Compound & Space group & Case & Theory & Result \\
\hline
Ba1 O6 Pb1 Sr1 Zr1 & #216 & - & SevenNet-l3i5 (machine-learned potential) & E$_{form}$ -2.44 eV atom⁻¹ \\
Cs6AuCuO2 & P-6m2 & -0.5% biaxial strain in the (0001) plane & MACE-MPA-0 (machine-learned potential) & strain energy per atom 0.159 meV per atom; average in-plane stress (tensile positive) -0.139 GPa \\